formula; symmetry; method; bulk modulus [GPa]
BeAl3; Pm-3m; DFT (PBEsol); 91
Na3Li2Cu3Ti4O12; P-62m; r²SCAN+U; 110
BaAlGe3; I4mm; DFT (PBEsol); 59
InSn4Sb7; P3m1; r²SCAN+rVV10; 42
Sr6Ni5O15; P321; r²SCAN+U; 116
Na5Ca4(AsO4)4F; I-4; DFT (r2SCAN); 72
LiCo3Ni4Si14; Immm; DFT (r2SCAN); 175
MgPd5S; P4/mmm; DFT (r2SCAN); 149
Zr2Se3S3; Pm; r²SCAN+rVV10; 38
Ca2AgO3; P-1; DFT (r2SCAN); 99
YTi2O5; Pmn21; r²SCAN+U; 103
ZnGa2GeP4; I-4; DFT (r2SCAN); 86
YCuGa6; P4/mmm; DFT (r2SCAN); 86
VS; Pmmn; DFT (r2SCAN); 91
BaLa2MnS5; I4/mcm; DFT (r2SCAN); 59
NbVTc2; Fm-3m; DFT (r2SCAN); 258